Computed values

BaSr3Bi2O [I4mm] was studied in r2SCAN+rVV10, where its u$_{rms}$,∥c(Ba, 298 K) equals 0.113 Å, its rms vibrational amplitude of barium in a direction perpendicular to c at 298 K equals 0.111 Å, its u$_{rms}$,∥c(Sr, 298 K) equals 0.109 Å, its rms vibrational amplitude of strontium in a direction perpendicular to c at 298 K equals 0.102 Å, its u$_{rms}$,∥c(Bi, 298 K) equals 0.099 Å and its rms vibrational amplitude of bismuth in a direction perpendicular to c at 298 K equals 0.101 Å.
alpha-Y$_{2}$NCl$_{3}$ was studied in r²SCAN, where its Y a-axis RMS displacement at 298 K equals 0.082 Å, its root mean square displacement (RMSD) of Y along the crystallographic b axis at 298 K equals 0.086 Å, its u$_{rms}$,∥c(Y, 298 K) equals 0.085 Å, its N a-axis RMS displacement at 298 K equals 0.084 Å, its root mean square displacement (RMSD) of N along the crystallographic b axis at 298 K equals 0.090 Å and its u$_{rms}$,∥c(N, 298 K) equals 0.080 Å.